First-principles data

| crystal | space group | theory | RPA-calculated Th mass loading per unit volume [g cm⁻³] |
|---|---|---|---|
| orthorhombic iron thorium nitride FeTh₂N₃ | Immm | derived from the RPA on the volume (on r2SCAN's orbitals) | 8.81 |
| Th3Ni2B2C3 | I4/mmm | derived from the RPA on the volume (on r2SCAN's orbitals) | 8.01 |
| Th2Cu2Sn | P4/mbm | derived from the RPA on the volume (on r2SCAN's orbitals) | 6.82 |
| orthorhombic thorium nickel carbide Th₄Ni₂C₅ | Pmmm | derived from the RPA on the volume (on r2SCAN's orbitals) | 8.83 |
| Th2Al3Si | Pmm2 | derived from the RPA on the volume (on r2SCAN's orbitals) | 5.79 |
| rhombohedral Th₂CN | R3̄m | derived from the RPA on the volume (on r2SCAN's orbitals) | 10.56 |
| monoclinic thorium nickel silicide Th₂NiSi₂ | C2/m | derived from the RPA on the volume (on r2SCAN's orbitals) | 7.35 |
| orthorhombic lanthanum thorium silicide La₃Th₃Si₄ | Amm2 | derived from the RPA on the volume (on r2SCAN's orbitals) | 4.43 |
| ThPS | P4/nmm | derived from the RPA on the volume (on r2SCAN's orbitals) | 6.03 |
| hexagonal thorium platinum phosphide ThPtP | P6̄m2 | derived from the RPA on the volume (on r2SCAN's orbitals) | 6.37 |
| Th3Sn2N2 | C2/m | derived from the RPA on the volume (on r2SCAN's orbitals) | 6.73 |
| tetragonal thorium aluminum carbide ThAl₄C₄ | I4/m | derived from the RPA on the volume (on r2SCAN's orbitals) | 3.39 |